Calculated properties

WC run on Y2FeGa6 in Fm-3m finished: electronic DOS in a window of about ±0.4 eV centered on the Fermi energy = 0.445 states/eV per atom, electron spin polarization in an energy window around EF = -40.92 %, maximum atom-resolved spin moment = 1.771 μ_B
vdW-DF2 run on RuIrO4 in I41md, H_{i}× center, 24-atom cell finished: electronic DOS in a window of about ±0.4 eV centered on the Fermi energy = 0.456 states/eV per atom
vdW-DF-cx run on Ca2Mg3Y in P4/mmm, In_{Mg} center (14-fold site), 1 in 12 finished: electronic DOS in a window of about ±0.4 eV centered on the Fermi energy = 0.863 states/eV per atom
PBEsol run on Nb3Mo3SnGe in R3, N_{i}× center, 32-atom cell finished: electronic DOS in a window of about ±0.4 eV centered on the Fermi energy = 0.464 states/eV per atom
vdW-DF-C09 run on Nb3SeS in Cmcm finished: electronic DOS in a window of about ±0.4 eV centered on the Fermi energy = 0.534 states/eV per atom
PBEsol run on SrCa2Ga2 in I4/mmm, La_{Sr} center, 1 in 5 finished: electronic DOS in a window of about ±0.4 eV centered on the Fermi energy = 0.910 states/eV per atom
HSE06 run on Nb14MoRh in P4/mmm finished: electronic DOS in a window of about ±0.4 eV centered on the Fermi energy = 0.883 states/eV per atom
PBEsol run on Ba4Zn3Ge in Pmm2, v_{Zn}× center (site 1 of 3), 32-atom cell finished: electronic DOS in a window of about ±0.4 eV centered on the Fermi energy = 0.890 states/eV per atom
vdW-DF-cx run on ordered Sn0.125Ge0.75Si0.125 in R3, v_{Sn}× center, 32-atom cell finished: electronic DOS in a window of about ±0.4 eV centered on the Fermi energy = 0.267 states/eV per atom
HSE06 run on ScZrNi4Al2 in P-6m2, Ga_{Al} center, 25% Ga finished: electronic DOS in a window of about ±0.4 eV centered on the Fermi energy = 0.470 states/eV per atom
PBEsol run on HfTiNi4 in F-43m, neutral Hf-on-Ti antisite, 24-atom cell finished: electronic DOS in a window of about ±0.4 eV centered on the Fermi energy = 1.028 states/eV per atom
N12 run on V2W in C2/m finished: electronic DOS in a window of about ±0.4 eV centered on the Fermi energy = 1.168 states/eV per atom
r2SCAN+D3(BJ) run on AuAg2In in I-4m2, Hg_{In} center, 1 in 8 finished: electronic DOS in a window of about ±0.4 eV centered on the Fermi energy = 0.300 states/eV per atom
PBEsol run on Sn5Ge7 in P2 finished: electronic DOS in a window of about ±0.4 eV centered on the Fermi energy = 0.097 states/eV per atom
v2-sregTM run on Ti2ZrMoC4 in R3m, v_{C}× center (next to 3 Mo and 3 Ti), 32-atom cell (remark: doubtful: the average over energy may be far from the value at the Fermi level itself, and can even change the other way) finished: electronic DOS in a window of about ±0.4 eV centered on the Fermi energy = 0.286 states/eV per atom
r2SCAN+rVV10 run on Zr3W3Al2C4 in P3m1, neutral W-on-Zr antisite (site 3 of 3), 48-atom cell finished: electronic DOS in a window of about ±0.4 eV centered on the Fermi energy = 0.404 states/eV per atom
PBEsol run on Hf2VPd2Ni2As4 in Pm finished: electronic DOS in a window of about ±0.4 eV centered on the Fermi energy = 0.458 states/eV per atom, electron spin polarization in an energy window around EF = 21.77 %, maximum atom-resolved spin moment = 0.908 μ_B
r2SCAN+SOC run on SrNiAl2 in R-3m finished: electronic DOS in a window of about ±0.4 eV centered on the Fermi energy = 0.639 states/eV per atom
HISS run on Sc6Zn2Cd3Si in Amm2 finished: electronic DOS in a window of about ±0.4 eV centered on the Fermi energy = 0.465 states/eV per atom, formation energy referenced to the Cmmm phases of Sc6Zn5Si and Sc6Cd5Si = 18.84 meV per atom
r²SCAN run on Ca3YAl8 in P3m1, Sc_{Ca} center (next to 12 Al and 4 Ca), 1 in 9 finished: electronic DOS in a window of about ±0.4 eV centered on the Fermi energy = 0.501 states/eV per atom
r²SCAN run on delafossite PdCoO2 in R-3m, Rh_{Pd} center, 1 in 7 finished: electronic DOS in a window of about ±0.4 eV centered on the Fermi energy = 0.196 states/eV per atom
LDA run on ScTi2Ir9 in P4/mmm, Ag substituting for Ir (site 1 of 4), 11.1% Ag finished: electronic DOS in a window of about ±0.4 eV centered on the Fermi energy = 0.793 states/eV per atom
PBEsol run on TiNbO4 in Pmma, v_{O}× center (next to 3 Ti), 24-atom cell finished: electronic DOS in a window of about ±0.4 eV centered on the Fermi energy = 0.555 states/eV per atom, electron spin polarization in an energy window around EF = 9.64 %, total magnetization of the cell = 1.288 μ_B, maximum atom-resolved spin moment = 0.146 μ_B
PBEsol run on Fe3Co4 in R3m, v_{Co}× center (next to 2 Co and 6 Fe), 28-atom cell finished: electronic DOS in a window of about ±0.4 eV centered on the Fermi energy = 1.062 states/eV per atom, electron spin polarization in an energy window around EF = -61.26 %, total magnetization of the cell = 56.59 μ_B, maximum atom-resolved spin moment = 2.658 μ_B